compound	symmetry	case	functional	remark	computed energy band gap [eV]
Zr2W2N3	C2/m	uniaxial strain ε = +1.6% along [100]	MVS	-	0.00
Cu2ZnSnSTe3	Cm	-	PBEsol+D3(BJ)	-	0.00
Mg2Hg3Se4Te	Imm2	-	DFT-PBEsol	-	0.00
Ti2NbSiGe5	C2	-	optB88-vdW	-	0.00
ZnH12TeO9	R3	under 3 GPa	DSH	-	7.68
MgZnSeTe	R3m	-	evGW0@r²SCAN	-	2.10
Ag2SnS2Te	Cmc21	-	DFT (LDA)	doubtful: the gap is so narrow that the bands may be crossed or inverted	0.05
SrAg2AuGa4	I4/mmm	uniaxial strain ε = +1.2% along [001]	DFT (r2SCAN)	-	0.00
Sr2Sc2O5	P4/mmm	-	DD-r²SCANH	-	4.52
delta-Al3Ni2	P-3m1	+1.5% shear strain between [1-100] and [0001]	hybrid DFT (HSE06)	-	0.00
Ti2HfMoC4	C2/m	+1.5% biaxial strain in the (001) plane, other dimensions held	r²SCAN+D3(BJ)-ATM+SOC	-	0.00
Y3C2	R-3m	at the lattice parameters of Y3O2	hybrid DFT (HSE06)	-	0.00